rev-vdW-DF2 run on ordered Sn1.5Si0.5C (P3m1, trigonal), fixed Ge3SiC2 cell finished: DOS within ~0.2 eV of EF = 0.329 states/eV per atom
GGA-PBEsol run on TbYAl4 (P6/mmm, hexagonal), under biaxial strain of +1.2% in the (11-20) plane finished: DOS within ~0.2 eV of EF = 1.563 states/eV per atom, electron spin polarization in an energy window around EF = -72.76 %, maximum atom-resolved spin moment = 5.955 μB, E_strain = 2.275 meV per atom, mean in-plane stress σ∥ (positive = tensile) = 1.807 GPa
WC run on L10 AuCu (P4/mmm), at 1.5 GPa finished: DOS within ~0.2 eV of EF = 0.306 states/eV per atom
WC run on FeB-type YNi, under biaxial strain of +1.6% in the (001) plane finished: DOS within ~0.2 eV of EF = 0.744 states/eV per atom
GGA-PBE run on Ba2HfReO6 (P4/mmm, tetragonal), applied [110]–[001] shear of +3.38% finished: DOS within ~0.2 eV of EF = 0.269 states/eV per atom, E_strain = 3.953 meV per atom, shearing stress = 2.726 GPa
SCAN run on Sc2CuSiN4 (P-6m2) finished: DOS within ~0.2 eV of EF = 0.475 states/eV per atom
GGA-PBE run on MoSn2S2Se4 (P-3m1, trigonal), at a pressure of 1.5 GPa finished: DOS within ~0.2 eV of EF = 0.205 states/eV per atom
GGA-PBEsol run on GeSiCSn (R3m), +2% uniaxial strain along [0001] finished: DOS within ~0.2 eV of EF = 0.067 states/eV per atom, E_strain = 4.615 meV per atom, uniaxial stress (+ tensile, − compressive) = 4.006 GPa
r²SCAN run on Hf3N2 (R3m, rhombohedral) finished: DOS within ~0.2 eV of EF = 0.521 states/eV per atom
WC run on TaRhCo2 (P4/mmm, tetragonal) finished: DOS within ~0.2 eV of EF = 0.820 states/eV per atom, mean carrier speed at the Fermi energy = 3.160 10⁵ m/s
WC run on PtCu3 (P-6m2, hexagonal) finished: DOS within ~0.2 eV of EF = 0.347 states/eV per atom, mean carrier speed at the Fermi energy = 8.381 10⁵ m/s
GGA-PBE run on MgSnAs2 (R3m, rhombohedral), [0001] axis strained uniaxially by -4.5% (remark: doubtful) finished: DOS within ~0.2 eV of EF = 0.056 states/eV per atom
r²SCAN run on Nb6CN2 (P-3m1), -2% biaxial strain in the (0001) plane (remark: doubtful: the average over energy may be far from the value at the Fermi level itself, and can even change the other way) finished: DOS within ~0.2 eV of EF = 0.430 states/eV per atom
r²SCAN+SOC run on TaW6 (C2/m, monoclinic) (remark: doubtful: the k-mesh, or the interpolation on it, may be too coarse) finished: DOS within ~0.2 eV of EF = 0.347 states/eV per atom
r²SCAN+rVV10 run on MnFePdNi5 (P4/mmm, tetragonal) finished: DOS within ~0.2 eV of EF = 0.487 states/eV per atom, electron spin polarization in an energy window around EF = -41.19 %, maximum atom-resolved spin moment = 3.638 μB
GGA-PBE run on L10 TiGa, under biaxial strain of +2.4% in the (001) plane finished: DOS within ~0.2 eV of EF = 0.778 states/eV per atom, mean carrier speed at the Fermi energy = 3.996 10⁵ m/s, E_strain = 9.656 meV per atom, mean in-plane stress σ∥ (positive = tensile) = 3.806 GPa